antiperovskite Ti₃TlC / PBE / density of states N(E) averaged over approximately EF ± 0.4 eV: 0.770 states/eV per atom
Ru5Ir (R32), Pt substituting for Ir, 1 in 4 / LAK / density of states N(E) averaged over approximately EF ± 0.4 eV: 0.820 states/eV per atom